First-principles data

Within r2SCAN+rVV10, a cubic PbF$_{2}$ (111)/hexagonal MoS$_{2}$ (0001) junction is found to have a W$_{sep}$ of 0.30 J/m2, a shortest film–substrate distance of 3.04 Å and an interfacial dipole energy of 0.19 eV. Within r2SCAN+rVV10, a hexagonal MoP (10-11)/CrB-type TaB (001) junction is found to have a W$_{sep}$ of 5.91 J/m2, a shortest film–substrate distance of 2.32 Å and a ΔΦ (MoP relative to TaB) of 0.68 eV. P63/mmc C(0001) on Pm-3m LiTl(111) was studied in r2SCAN+rVV10, where its W$_{sep}$ equals 0.40 J/m2, its shortest film–substrate distance equals 2.59 Å and its ΔΦ (C relative to LiTl) equals 0.97 eV. Within r2SCAN+rVV10, a hexagonal NbB$_{2}$ (11-20)/cubic RbBr (100) junction (remark: this method failed a lab check: work of separation) is found to have a W$_{sep}$ of 0.54 J/m2.